DFT results

| Formula | Space group | Case | Theory | Remark | Result |
|---|---|---|---|---|---|
| a-In–Ga–Zn–O with cation ratio In:Ga:Zn = 1:3:6 | - | 21 Ga atoms, quenched, defect-free, sample ID 2 | DFT-r2SCAN | not checked against measurements; a learned potential made the glass | standard deviation of per-atom Ga 1s binding-energy shifts in the initial-state approximation 0.25 eV; most negative deviation of the initial-state gallium 1s binding energy from its mean -0.46 eV; maximum ΔEB(Ga 1s) (initial-state, relative to the atoms' mean) 0.51 eV |
| alpha-TeO2 | P41212 | interstitial N | r²SCAN with HSE06 band edges | a lower state may be missing | ZPL position for electron capture by a center of charge +3 2.34 eV; reorganisation energy λ for electron capture by a centre of charge +3 1.24 eV; avg. phonon energy (e⁻ capture at q = +3) 92 meV; classical barrier for nonradiative electron capture in the +3 charge state 0.24 eV; emission linewidth at 300 K for electron capture by the +3 charge state 0.82 eV |